Calculated properties

Ca4PbGeO8 (space group Cmmm)
functional: r2SCAN+rVV10
remark: doubtful: it includes the strain energy of another functional's geometry
alloy formation enthalpy from the I4/mmm parent compounds Ca2GeO4 and Ca2PbO4: 13.22 meV atom⁻¹